First-principles data

| compound | space group | case | method | remark | result |
|---|---|---|---|---|---|
| baddeleyite (zirconia) | - | V_O-Mg_Zr, 0 charge state, on the oxygen site with 3 zirconium neighbors between 2.05 and 2.16 Å | r2SCAN | such values missed their lab check | initial-state O 1s binding-energy shift from the perfect crystal (one atom 5.2 Å from the defect's centre) 0.39 eV |
| beta-gallium oxide | - | O_i-Ge_Ga, -1 charge state, on the gallium site with 4 oxygen neighbors between 1.84 and 1.87 Å | r2SCAN | such values missed their lab check | initial-state O 1s binding-energy shift from the perfect crystal (one atom 3.0 Å from the defect's centre, the lower in value of 2 sorts there) -0.61 eV; initial-state O 1s binding-energy shift from the perfect crystal (one atom 3.0 Å from the defect's centre, the higher in value of 2 sorts there) -0.45 eV; initial-state O 1s binding-energy shift from the perfect crystal (one atom 3.5 Å from the defect's centre) -0.07 eV; initial-state O 1s binding-energy shift from the perfect crystal (one atom 4.2 Å from the defect's centre) -0.75 eV; initial-state O 1s binding-energy shift from the perfect crystal (one atom 4.7 Å from the defect's centre) -0.77 eV |
| InGaZnO4 (IGZO) | No. 10 | V_Zn-Si_Ga, -1 charge state, Ga and Zn arranged in ordered rows | r2SCAN | such values missed their lab check | initial-state O 1s binding-energy shift from the perfect crystal (one atom 1.1 Å from the defect's centre) -0.72 eV; initial-state O 1s binding-energy shift from the perfect crystal (mean over 2 atoms 2.4 Å from the defect's centre) 0.11 eV; initial-state O 1s binding-energy shift from the perfect crystal (one atom 2.5 Å from the defect's centre) -1.07 eV; initial-state O 1s binding-energy shift from the perfect crystal (one atom 2.8 Å from the defect's centre) -1.18 eV; initial-state O 1s binding-energy shift from the perfect crystal (one atom 3.1 Å from the defect's centre) -0.79 eV; initial-state O 1s binding-energy shift from the perfect crystal (one atom 3.2 Å from the defect's centre, the lower in value of 2 sorts there) -0.90 eV |
| bixbyite indium oxide | No. 206 | V_In-Hf_In, net charge -2, on 6-fold In (In–O distance 2.18 Å) and 6-fold In (In–O distances 2.13 to 2.23 Å) sites | r2SCAN | such values missed their lab check | initial-state O 1s binding-energy shift from the perfect crystal (one atom 3.2 Å from the defect's centre) -0.63 eV; initial-state O 1s binding-energy shift from the perfect crystal (one atom 3.7 Å from the defect's centre) -0.53 eV; initial-state O 1s binding-energy shift from the perfect crystal (mean over 2 atoms 3.9 Å from the defect's centre) -1.60 eV |
| alpha-quartz silica | No. 154 | F_i-N_O, in the q = 0 charge state | r2SCAN | such values missed their lab check | initial-state O 1s binding-energy shift from the perfect crystal (one atom 3.2 Å from the defect's centre, the 2nd highest in value of 3 sorts there) 0.01 eV; initial-state O 1s binding-energy shift from the perfect crystal (one atom 3.2 Å from the defect's centre, the highest in value of 3 sorts there) 0.18 eV; initial-state O 1s binding-energy shift from the perfect crystal (one atom 4.9 Å from the defect's centre) -0.11 eV |
| monoclinic hafnium oxide | No. 14 | Si_Hf-F_O, -1 charge state, on the oxygen site with 4 hafnium neighbors between 2.14 and 2.25 Å | r2SCAN | such values missed their lab check | initial-state O 1s binding-energy shift from the perfect crystal (one atom 2.2 Å from the defect's centre) 0.07 eV; initial-state O 1s binding-energy shift from the perfect crystal (one atom 2.5 Å from the defect's centre, the lower in value of 2 sorts there) -0.78 eV; initial-state O 1s binding-energy shift from the perfect crystal (one atom 2.5 Å from the defect's centre, the higher in value of 2 sorts there) -0.71 eV; initial-state O 1s binding-energy shift from the perfect crystal (one atom 2.6 Å from the defect's centre) -0.07 eV; initial-state O 1s binding-energy shift from the perfect crystal (one atom 3.0 Å from the defect's centre) 0.10 eV; initial-state O 1s binding-energy shift from the perfect crystal (one atom 3.1 Å from the defect's centre) -0.07 eV |
| α-alumina | No. 167 | V_O-V_O, in the q = -2 charge state | r2SCAN | such values missed their lab check | initial-state O 1s binding-energy shift from the perfect crystal (mean over 2 atoms 2.3 Å from the defect's centre) -1.04 eV; initial-state O 1s binding-energy shift from the perfect crystal (mean over 2 atoms 2.5 Å from the defect's centre) -0.94 eV; initial-state O 1s binding-energy shift from the perfect crystal (mean over 2 atoms 3.0 Å from the defect's centre) -1.41 eV; initial-state O 1s binding-energy shift from the perfect crystal (mean over 2 atoms 3.4 Å from the defect's centre) -0.69 eV; initial-state O 1s binding-energy shift from the perfect crystal (mean over 2 atoms 3.9 Å from the defect's centre) -0.94 eV |
| ordered Hf0.5Zr0.5O2 | No. 7 | Ge_Hf, defect with net charge 0 in the polar orthorhombic polymorph, (001) planes occupied alternately by hafnium and zirconium | r2SCAN | such values missed their lab check | initial-state O 1s binding-energy shift from the perfect crystal (one atom 1.9 Å from the defect's centre, the lower in value of 2 sorts there) 0.17 eV; initial-state O 1s binding-energy shift from the perfect crystal (mean over 2 atoms 1.9 Å from the defect's centre, the higher in value of 2 sorts there) 0.33 eV; initial-state O 1s binding-energy shift from the perfect crystal (mean over 2 atoms 2.0 Å from the defect's centre) 0.19 eV; initial-state O 1s binding-energy shift from the perfect crystal (one atom 2.2 Å from the defect's centre) -0.02 eV; initial-state O 1s binding-energy shift from the perfect crystal (one atom 2.8 Å from the defect's centre) -0.61 eV; initial-state O 1s binding-energy shift from the perfect crystal (one atom 3.2 Å from the defect's centre) 0.06 eV |